Simulation summary

reaction Ru(C2H5)Cp(CO)* → RuCp(CO)* + C2H5* on Ru(0001) by RPBE//rev-vdW-DF2 => forward activation barrier from the adsorbed reactant 0.36 eV
non-crystalline InGaZnO4 formed by cooling at 270 kelvin per picosecond, Ga atom (bonded to 4 O; 2.38 Å from the defect) at interstitial H (charge +1; as a hydroxyl; nearest metals Ga at 2.4 Å, Zn at 2.4 Å, Zn at 2.6 Å, Zn at 2.9 Å and Zn at 3.2 Å) by r²SCAN (remark: not checked against measurements; a learned potential made the glass; without the cell's charged background, about 0.2 eV higher per unit of positive charge; with the core hole its sign may differ) => initial-state Ga 1s core-level shift (CLS) from the mean Ga binding energy in the defect-free film 0.15 eV, initial-state Ga 1s core-level shift (CLS) from the same atom's binding energy in the pristine structure 0.40 eV
the gas-phase ion-pair formation e⁻ + SiH2I2 → SiH2I⁺ + I⁻ + e⁻ by B2GP-PLYP-D3(BJ)//ωB97X-D3(BJ) (remark: not checked against measurements) => thermochemical reaction threshold ΔE(0 K) 7.70 eV
gaseous TaCl2I, name: dichloroiodotantalum by ωB97X-D3(BJ) (remark: a ground state's spin is unsure) => q_Hirshfeld(Ta) 0.41 e, partial charge per Cl atom (Hirshfeld) -0.14 e, q_Hirshfeld(I) -0.13 e, Hirshfeld spin population ρ_spin(Ta) 1.80, Hirshfeld ρs per Cl atom 0.04, Hirshfeld spin population ρ_spin(I) 0.13
pair of neutral H and Lu atoms in vacuum, lowest-energy state found, with respect to the isolated atoms by scalar-relativistic ωB97M-V (remark: not checked against measurements) => pair interaction energy at an interatomic distance of 0.7 Å 40.78 eV, pair interaction energy at an interatomic distance of 0.8 Å 24.53 eV, pair interaction energy at an interatomic distance of 0.9 Å 14.88 eV, pair interaction energy at an interatomic distance of 1 Å 8.802 eV, pair interaction energy at an interatomic distance of 1.1 Å 4.769 eV, pair interaction energy at an interatomic distance of 1.2 Å 2.003 eV
single Rh atom adsorbed on the H-passivated Si(100)-2×1 surface with one H per dimer atom, surface reactions not excluded by HSE06+D3(BJ)//r²SCAN+rVV10 (remark: the same calculation in r2SCAN+rVV10 missed its lab check; an atom lies within the surface; it reacts with the surface, and a lower structure may well be missing) => adatom binding energy Eb, free-atom reference (positive = bound) 4.42 eV
amorphous Si3N4 with surface densities of 4.3 NH2 and 4.3 NH per nm², reaction [C5H7O2]* + Ru(EtCp)(dmpd) → dmpd* + [C5H7O2]Ru(EtCp) (Ru(EtCp)(dmpd) = (2,4-dimethylpentadienyl)(ethylcyclopentadienyl)ruthenium) at a full inhibitor layer of acetylacetone (enol) (bound by Hacac + NH2* → C5H7O2* + NH3; 3.4 per nm²), less one molecule per cell,, 1.16 nm² supercell, gas pressure 10 Pa by transition-state theory on optB88-vdW//r²SCAN+rVV10 (remark: not checked against measurements; crowded by its periodic images; from a constrained structure, not a true saddle; its edge-sharing tetrahedra may be unusually reactive; one patch of a glass that a learned potential made; the slab has a lower form; with estimated vibrations) => decadic logarithm of the rate coefficient in s⁻¹ for reaction out of the adsorbed state at 250 °C -53.7
near-interface Ga dangling bond with three As back-bonds at HfO2/GaAs(110), 1.0 Å into the GaAs from interface 2, the lower (110) face of GaAs against HfO2, total charge +1, reaction: Ga-H + H on an anion → bare Ga + H2 by r²SCAN (remark: one path at one site in one model; not checked against measurements) => E_saddle w.r.t. isolated dangling bond (q = 0) + H2(g) + hole at the GaAs VB edge -0.16 eV, FS energy vs. bare neutral DB, H2(g) and a hole at the GaAs VB edge -0.66 eV